the gas-phase reaction [ZnH2]2 → 2 ZnH2 was studied in a collision-limit estimate on PBE0-D3(BJ) (remark: not checked against measurements), where its log10 of an upper bound on the high-pressure rate constant in s⁻¹ at 200 °C equals 9.6, its log10 of an upper bound on the high-pressure rate constant in s⁻¹ at 300 °C equals 10.6 and its log10 of an upper bound on the high-pressure rate constant in s⁻¹ at 400 °C equals 11.2.
a regular Al-O bond near the interface of amorphous HfO2 on amorphous Al2O3 (0.3 Å into the amorphous Al2O3 from interface 2, total charge 0, reaction: Al-O + H2O → Al-OH + H-O) was studied in r²SCAN (remark: one path at one site in one model; not checked against measurements), where its EIS relative to neutral site + H2O(g) equals 0.01 eV, its ETS − E(site⁰) − E(H2O, gas) equals 0.90 eV and its energy of the reaction-path end point relative to the neutral site and H2O at infinite separation equals 0.83 eV.
the reaction Al(iPr-amd)I* → Al(iPr-amd)* + I* on Al-terminated θ-CuAl2(001) (iPr-amd: N,N'-diisopropylacetamidinate) was studied in rev-vdW-DF2, where its transition-state Al–I bond length for the bond being broken equals 3.90 Å, its magnitude of the imaginary vibrational wavenumber at the saddle point, slab kept rigid equals 26 cm-1, its transition-state net Bader charge of the adsorbate equals -1.98 e and its E_ZPE(TS) − E_ZPE(IS) equals -0.02 eV.
Within RPBE//rev-vdW-DF2, the reaction cyclo[C(CH3)CH2CH2CH2CH]* → cyclo[C(CH3)CH2CH2CHCH]* + H* on Ir(111) is found to have an ETS relative to the gas-phase reactant of 0.76 eV.
Ca adatom on free-standing 1L 1H-MoS2 with one V_Mo point defect was studied in HSE06+rVV10 on r2SCAN+rVV10 geometries (remark: the same calculation in r2SCAN+rVV10 missed its lab check), where its binding energy at the most stable site, relative to the free atom (positive = bound) equals 7.08 eV, its relative energy of the permeation transition state (reference: isolated atom) equals -5.32 eV, its energy relative to an adatom on the pristine sheet at its deepest site equals -5.53 eV and its transition-state energy for passing through the sheet, relative to an adatom on the pristine sheet equals -3.77 eV.
The reaction SiH3* + H* → SiH2* + H2(g) (elimination from an adsorbed fragment; the group's H leaves with the other site's H) at neighbouring atoms of two dimers in one row (Ge-SiH3 and Ge-H) on H/Ge(001)-(2×1), H-covered everywhere but the reaction site (2.56 nm² slab cell) was studied in transition-state theory on RPBE//r2SCAN+rVV10 (remark: not checked against measurements; may be too high, as the path was followed without spin), where its log k (base 10, s⁻¹), 300 °C equals -5.9, its log k (base 10, s⁻¹), 400 °C equals -3.0 and its log k (base 10, s⁻¹), 500 °C equals -0.9.
thermal ALD of NiSi2 on Si-terminated NiSi2(111) from Ni(iPr-dad)2, then SiH4, then H2 (doses: 10 Pa for 2 s then 100 Pa for 10 s then 100 Pa for 10 s, with 5 s purges, iPr-dad: 1,4-diisopropyl-1,4-diazabutadiene) was studied in a mean-field microkinetic model on rev-vdW-DF2 (worse than guessing on published processes) (remark: this model missed its lab check; growth from the precursor alone may be false; the model has no sink for the precursor's carbon, so any that stays limits growth; no growth of NiSi2, with solid SiC favoured; that may be false, as this functional puts deposition too far uphill; not yet steady), where its net growth per cycle (GPC) of Ni at 200 °C equals 0.036 atoms/nm² and its net growth per cycle (GPC) of Si at 200 °C equals 0.054 atoms/nm².
The reaction Al-O + H2O → Al-OH + H-O of one molecule with one Al-O bond in amorphous-phase Al3O3N (at one 1.84 Å bond picked as typical, with the attacked Al bonded to 3 O and 1 N, and the leaving O to 3 Al at angles of 112° and 141° to the bond, in the product) was studied in r2SCAN+rVV10 (remark: a learned potential made the glass; other bonds change too; the molecule falls apart with no barrier), where its QTAIM charge of the attacked Al center equals 2.47 e, its Bader charge on the leaving O atom equals -1.56 e, its Bader charge of the molecule-derived O equals -1.53 e and its net Bader charge on the transferring H equals 0.67 e.